Calculated properties

We ran DFT (r2SCAN) on MnNi7 (Fm-3m) and found that its density is 8.92 g/cm³, its energy above competing phases is 17 meV/atom, its cohesive energy is 4.56 eV/atom and its states at Fermi level is 0.92 per eV per atom.
We ran r2SCAN+rVV10 on a (101) slab of InGa3S4 (Pnma) and found that its surface energy is 0.50 J/m2.
When a (131) slab of Mg2AsI6Br (C2/m) is calculated with DFT (r2SCAN), the surface energy is 0.11 J/m2.
When Sc4TiN4 (I4/m) is calculated with DFT (r2SCAN), the phonon-limited resistivity at 300 K along the best direction in r2SCAN, with any correction for spin-orbit coupling is 26.16 μΩ cm.
When YTc4Si (Cmcm) is calculated with r2SCAN+rVV10, the density is 8.42 g/cm³, the cohesive energy is 6.31 eV/atom and the states at Fermi level is 0.686 per eV per atom.
When Ti8CN6 (Fm-3m) is calculated with linear response in r2SCAN, the electron-phonon coupling λ is 0.51.
We ran DFT (r2SCAN) on BeB2CN4 (I-4) and found that its density is 3.43 g/cm³, its energy above competing phases is 140 meV/atom and its cohesive energy is 6.22 eV/atom.
We ran DFT (r2SCAN) on ZnBeO2 (I-42d) and found that its density is 4.91 g/cm³, its energy above competing phases is 43 meV/atom and its cohesive energy is 4.98 eV/atom.
When Cu3Se2S2 (I213) is calculated with DFT (r2SCAN), the density is 4.63 g/cm³, the energy above competing phases is 202 meV/atom, the cohesive energy is 3.26 eV/atom and the states at Fermi level is 0.65 per eV per atom.
We ran r2SCAN, by a search for non-collinear orders on MnNiAs (P-62m) and found that its net moment with spins free to turn is 0.00 μB per formula unit.
We ran DFT (r2SCAN) on Hf2FeCo (Fm-3m) and found that its largest atomic moment is 1.26 μB, its magnetisation is 0.22 T, its size of the spin polarisation at Fermi level is 49 % and its lead of parallel spins over the best other order is 42 meV per magnetic atom.
When TiRuTe (F-43m) (gap: HSE06, wavelength: 1550, thickness: 500) is calculated with an independent-particle absorption spectrum (r2SCAN+rVV10, shifted to HSE06's gap), the calculated height of the onset of absorption above the band gap is 0.43 eV, the refractive index at 1550 nm is 4.11 and the birefringence at 1550 nm is 0.000.
When Mg3HgSe4 (P-43m) is calculated with r2SCAN+rVV10, the bulk modulus is 51 GPa.
We ran r2SCAN+U on FeAlO3 (R3c) and found that its calculated least direct gap is 2.79 eV.
We ran r2SCAN+rVV10 on Te7S (P3221) and found that its energy of formation is 0.04 eV/atom.
When LiAgV2Te3 (P63mc) (temperature: 300) is calculated with DFT (r2SCAN) (remark: without scattering by spins), the lattice thermal conductivity in its best direction at 300 K by the Boltzmann equation in r2SCAN is 1.40 W/(m K), the mean lattice thermal conductivity with one isotope of each element at 300 K by the Boltzmann equation in r2SCAN is 1.40 W/(m K), the lattice thermal conductivity along a at 300 K by the Boltzmann equation in r2SCAN is 1.40 W/(m K), the lattice thermal conductivity along b at 300 K by the Boltzmann equation in r2SCAN is 1.40 W/(m K) and the lattice thermal conductivity along c at 300 K by the Boltzmann equation in r2SCAN is 1.37 W/(m K).
We ran the Bethe-Salpeter equation (on r2SCAN's bands, from G0W0's gap) on GaAlH4S2BrCl5 (P1) (gap: G0W0) and found that its calculated photon energy of the first bright exciton (counted from G0W0's gap) is 5.47 eV.
We ran DFT (r2SCAN) on a (110) slab of LiTi3N4 (Pm-3m) and found that its surface energy is 1.54 J/m2.
When NaCuAl4As2 (R-3m) is calculated with DFT (r2SCAN), the density is 3.71 g/cm³, the cohesive energy is 3.57 eV/atom and the states at Fermi level is 0.12 per eV per atom.
We ran Boltzmann equation in r2SCAN on Rb5AlO4 (P21/c) (temperature: 300) and found that its mean lattice thermal conductivity at 300 K by the Boltzmann equation in r2SCAN is 0.59 W/(m K), its lattice thermal conductivity in its worst direction at 300 K by the Boltzmann equation in r2SCAN is 0.56 W/(m K), its ratio of the best direction's lattice thermal conductivity to the worst's at 300 K by the Boltzmann equation in r2SCAN is 1.09, its mean width of the phonons, as a share of their frequency, in r2SCAN at 300 K is 5.4 % and its share of the lattice thermal conductivity that is tunnelling between modes in r2SCAN at 300 K is 46 %.
We ran DFT (r2SCAN) on Hf4Te3Se3S2 (P3m1) (remark: without spin-orbit coupling) and found that its calculated band gap is 0.25 eV.
Measurements on BeSe (F-43m) find a density of 4.315 g/cm³ (sphalerite) and a cohesive energy of 725 kJ/mol (heats of formation). When zinc blende BeSe is calculated with DFT (r2SCAN), the density is 4.25 g/cm³, the energy above competing phases is -939 meV/atom and the cohesive energy is 4.10 eV/atom.
When MgZn4O5 (I-4) is calculated with DFT (r2SCAN), the bulk modulus is 144 GPa.
We ran Boltzmann equation in PBEsol on Mg2PbAs2 (P-3m1) (temperature: 300) and found that its mean lattice thermal conductivity at 300 K by the Boltzmann equation in PBEsol is 1.41 W/(m K), its lattice thermal conductivity in its worst direction at 300 K by the Boltzmann equation in PBEsol is 1.32 W/(m K), its ratio of the best direction's lattice thermal conductivity to the worst's at 300 K by the Boltzmann equation in PBEsol is 1.11, its mean width of the phonons, as a share of their frequency, at 300 K by the Boltzmann equation in PBEsol is 3.70 % and its share of the lattice thermal conductivity that is tunnelling between modes at 300 K by the Boltzmann equation in PBEsol is 6.00 %.
We ran DD-RSH-CAM with spin-orbit coupling on CuAu-ordered GaAlAs2 and found that its calculated excess of the least direct gap over the band gap by DD-RSH-CAM is 0.11 eV.
We ran hybrid DFT (HSE06) on (NO2)B2F7 (C2/c) and found that its calculated band gap is 6.25 eV.
We ran r2SCAN+rVV10 on AgHg2AlTe4 (Pc) and found that its shear modulus is 15 GPa and its Young's modulus is 39 GPa.
When a (11-20) slab of Mg3Rh4Al (R-3m) is calculated with DFT (r2SCAN), the work function is 4.38 eV.
We ran r2SCAN+rVV10 on Sn6As7P (C2) and found that its energy of formation is -0.06 eV/atom.
When K2Cu2SeS (P-6m2) is calculated with r2SCAN+rVV10, the energy of formation is -0.81 eV/atom.
We ran DFT (r2SCAN) on HBO2 (C2) and found that its energy above competing phases is 50 meV/atom.
When TiV2O3 (P-3m1) is calculated with DFT (r2SCAN), the volume is 9.8 Å³/atom.